formula  space group  method  CIE L*  color coordinate a*  CIELAB b* (+ yellow, − blue)  chroma (C*ab)
CaCu6Au6  Immm  r2SCAN meta-GGA  83  3  9  10
tetragonal Sc2Ru5GeB2  P4/mbm  r2SCAN meta-GGA  69  6  -5  7
tetragonal HfFe4B2  P42/mnm  r2SCAN meta-GGA  79  0.00  5  5
Mg3PdBi  P21/m  r2SCAN meta-GGA  80  -2  3  3
monoclinic Y6Bi2Sb3Te  C2/m  r²SCAN+rVV10  69  -1  1  1
tetragonal CaRh2GaGe  P4/nmm  r2SCAN meta-GGA  80  1  5  6
cubic MgNbNiIr  F-43m  r2SCAN meta-GGA  76  2  -2  3
monoclinic ordered ZnGa2.5Al2.5  C2/m  r2SCAN meta-GGA  94  0.00  -1  1